Compound & Space group & Case & Method & Remark & Result \\
\hline
α-quartz SiO2(10-10) with 7.6 vicinal silanols per nm², after adsorbing 1.5 HF per nm² & - & removal of one surface atom as H2O(g), 1.31 nm² cell & HSE06//r2SCAN+rVV10 & not checked against measurements; an upper bound & removal energy of the most easily removed site found, with surface species providing any ligands 0.40 eV \\
Al/Ru-terminated RuAl(110) with adsorbed CH₂CHCHCO & - & - & detailed balance with unit sticking on r2SCAN+rVV10//rev-vdW-DF2 & the same calculation in rev-vdW-DF2 missed its lab check on binding energies; the slab's lower magnetic state isn't used & log10 k_des(200 °C) in s⁻¹ -14.4; log10 k_des(300 °C) in s⁻¹ -8.5; log10 k_des(400 °C) in s⁻¹ -4.4 \\
amorphous In-Ga-Zn-O (In:Ga:Zn = 3:2:1) & - & In atom (with a share of the trapped electrons; neighbours O at 2.08, 2.13 and 2.18 Å; nearest metal In at 2.95 Å; 4.0 Å from the defect) at an O vacancy holding one H (charge -1; as H on metal; the missing O was bonded to 2 In, 1 Ga and 1 Zn; nearest metals Ga at 1.9 Å, Zn at 2.1 Å, In at 2.2 Å, In at 2.4 Å and In at 3.6 Å) & LAK on r2SCAN geometries & such values missed their lab check, which had only other elements; a learned potential made the glass; it may ionize in a larger cell; metals trap two of the electrons, and in HSE06 such forms are almost never as stable as charge +1 & ¹¹⁵In C_Q -188 MHz; electric field gradient asymmetry parameter 0.85 \\
Al(CH₃)₃(ads) → Al(CH₃)₂(ads) + CH₃(ads) on Rh(211) at an acac precoverage of 1.7 nm⁻² & - & 1.78 nm² cell, acac: acetylacetonate & harmonic transition-state theory on optB88-vdW//rev-vdW-DF2 & the same calculation in rev-vdW-DF2 missed its lab check on clean surfaces' barriers; any barrier to entering the layer is left out; only an estimate, as no saddle converged; may be too fast, as any rise to the separated fragments isn't counted & common logarithm of the reaction probability per surface collision from the gas phase at 300 °C, layer blocking not included 0.0 \\
V_O with added N near the a-La₂O₃/a-HfO₂ interface & - & within non-crystalline HfO₂, 0.5 Å from interface no. 1 & HSE06 & one site in one model; not checked against measurements & energy gain on capture of a free N atom (positive if bound) without change of the charge state 0 5.89 eV; energy gain on capture of a free N atom (positive if bound) without change of the charge state -1 8.75 eV; E_bind of N (isolated-atom reference, positive = stable against loss of the atom), EF at the amorphous La₂O₃ CBM 8.43 eV \\
ZnF₂(110) with a single extra ZnF₂ formula unit & - & ligand transfer F* + HCl → Cl* + HF, which hands Cl to the added Zn atom (originally bonded to 5 F), 1.65 nm² slab cell & HSE06-D3(BJ)//r2SCAN+rVV10 & not checked against measurements; the product has a lower form & net reaction energy including product desorption, relative to the separated reactants -0.25 eV; product desorption energy 0.72 eV \\
Aurivillius-phase SrBi₂Ta₂O₉ & Cmc2₁, No. 36 & Li interstitial & HSE06 & - & r_min(Li–O), charge state q = +1 1.77 Å \\
hydroxylated monoclinic HfO2(-111), with 2.3 terminal OH and 2.3 bridging OH per nm² & - & band of the symmetric C-H stretch of CH3 bonded to S (one mode per cell) at the reacting site after the step OH* + MeSO3H → O3SMe* + H2O, 1.3 nm² cell & PBEsol & such values missed their lab check in r2SCAN+rVV10; the product may have lower forms & harmonic vibrational frequency 2981 cm-1 \\
the reaction Al(C2H5)3Cl* + NiCl* → Al(C2H5)2Cl* + Ni(C2H5)Cl* on Al-terminated NiAl(100) & - & - & RPBE//rev-vdW-DF2 & this method puts whole depositions too far uphill & ΔE_rxn (species adsorbed separately) -0.54 eV \\
bare Ge(100), with buckled dimers (p(2×2)) & - & reaction MgCp2 → Mg(C5H5)* + C5H5* (dissociative adsorption), 1.28 nm² cell & transition-state theory on HSE06-D3(BJ)//r2SCAN+rVV10 & r2SCAN+rVV10 missed its lab check on barriers & log10 of the rate constant in s⁻¹ from an intermediate at 100 °C 6.4; log10 of the rate constant in s⁻¹ from an intermediate at 200 °C 7.9; log10 of the rate constant in s⁻¹ from an intermediate at 300 °C 8.8; log10 of the rate constant in s⁻¹ from an intermediate at 400 °C 9.5 \\
intermediate in the aqueous cleavage of the Si-O bond of Si(OH)3-OH by water & - & no further explicit waters, etchant at 1 mol/L, associative path; at this point: adduct & B3LYP-D4/C-PCM & - & Si–O distance to the leaving group 1.720 Å \\
InAlP₂ (P-4m2) with a substitutional Ge concentration of 3.4×10²⁰/cm³ (3.12% of Al lattice sites) & - & ordered-alloy model without spin-orbit coupling, periodic arrangement of neutral dopant atoms, undoped bulk r2SCAN cell dimensions & LAK on r2SCAN geometries & not checked against measurements & conduction electron group velocity as a fraction of the undoped band's at the filling level for one electron per dopant atom, corrected for folding by the dopant superlattice 1.01; spectral weight retained by the unfolded CB at the energy that one electron per dopant would fill it to 93 %; germanium admixture in the conduction band at the level reached if each dopant gave one electron 3.8 %; host CB weight on the substitution site before doping (at EF for one electron per dopant) 0.6 % \\